{"compound": "monoclinic LuO₂", "space_group": "C2/m, no. 12", "system": "(010) surface, 3.6 Å thick film", "method": "HSE06", "electron affinity [eV]": 1.82}
{"compound": "rock-salt KBr", "system": "(001) surface, 13.1 Å thick film", "experimental value": "KBr (Fm-3m): electron affinity = 0.8 eV", "method": "HSE06", "electron affinity [eV]": 1.31}
{"compound": "tetragonal YInV₂O₈", "space_group": "I-4m2, no. 119", "system": "(100) surface, 3.5 Å thick film", "method": "r2SCAN+D3(BJ)-ATM", "electron affinity [eV]": 4.81}
{"compound": "tetragonal Al₂BAs₃", "space_group": "I-4m2, no. 119", "system": "(100) surface, 9.4 Å thick film", "method": "r2SCAN", "electron affinity [eV]": 4.74}
{"compound": "rhombohedral BaHfAs₂", "space_group": "R-3m, no. 166", "system": "(11-20) surface, 4.0 Å thick film", "method": "r2SCAN", "electron affinity [eV]": 2.68}
{"compound": "trigonal Pb₂SnSSe₂", "space_group": "P-3m1, no. 164", "system": "(11-20) surface, 4.2 Å thick film", "method": "HISS", "electron affinity [eV]": 3.13}
{"compound": "trigonal ScAgSe₂", "space_group": "P-3m1, no. 164", "system": "(10-10) surface, 10.0 Å thick film", "method": "HSE06", "electron affinity [eV]": 4.20}
{"compound": "monoclinic ordered Sr₀.₂Ca₀.₈O", "space_group": "C2/m, no. 12", "system": "(010) surface, 5.1 Å thick film", "method": "HISS", "electron affinity [eV]": 1.31}
{"compound": "tetragonal ordered Mg₀.₅Zn₀.₅O", "space_group": "P4/nmm, no. 129", "system": "(100) surface, 6.0 Å thick film", "method": "HISS", "electron affinity [eV]": 2.96}
{"compound": "hexagonal CeBr₃", "space_group": "P6₃/m, no. 176", "system": "(10-10) surface, 13.8 Å thick film", "method": "HISS", "electron affinity [eV]": 3.38}
{"compound": "BeZnTe2", "system": "(010) film, about 8 Å thick ({11-20} on the underlying hexagonal axes), with Se for the outermost Te", "method": "PBEsol", "electron affinity [eV]": 3.26}
{"compound": "Ag2TlAsS4", "space_group": "I222", "system": "(010) surface, 10.2 Å film", "method": "HSE06", "electron affinity [eV]": 3.75}
{"compound": "triclinic YAsS₄", "space_group": "P-1, no. 2", "system": "2D form, 2 ML", "method": "rev-vdW-DF2", "electron affinity [eV]": 5.39}
{"compound": "rhombohedral ordered Sn₀.₂Ge₀.₈S₀.₂Se₀.₈", "space_group": "R3m, no. 160", "system": "(11-20) surface, 5.9 Å thick film", "method": "PBEsol", "electron affinity [eV]": 4.22}
{"compound": "tetragonal K₄AgCl₅", "space_group": "I4, no. 79", "system": "(110) surface, 13.5 Å thick film", "method": "sX-LDA", "electron affinity [eV]": 1.56}
{"compound": "rhombohedral CaBi₂S₄", "space_group": "R-3m, no. 166", "system": "2D form, 2 ML", "method": "r2SCAN", "electron affinity [eV]": 4.76}